Calculated properties

Q: What does DD-r2SCANH give for SrCaPI [#160]?
A: The calculated maximum bandgap in the neighbourhood of the Fermi energy is 2.810 eV and the calculated HOMO-LUMO energy gap ΔE$_{HL}$ is 2.810 eV.

Q: What does PBEsol+DMFT give for Ag substituting for Ni (site 1 of 4) in Fe6PtPdNi4 [P4mm] (25% Ag)?
A: The long-time d-shell moment in the paramagnet (maximum over sites) is 2.592 Bohr magnetons and the highest instantaneous on-site magnetic moment of the d electrons is 2.783 Bohr magnetons.